Calculated properties

crystal, system, functional, min. Wiberg BO for Hg–O(carboxyl), largest mercury–carboxyl oxygen Wiberg bond order, Wiberg bond index (WBI) between Hg and the hydroxo ligand
aqueous-phase [Hg(C₂O₄)(OH)(H₂O)]−, "distorted seesaw, singlet, ligand bound by 2 carboxyl O; ligand, in any protonation state: oxalate", ωB97M-V/SMD//B3LYP-D4 with no outer waters, 0.05, 0.28, 0.48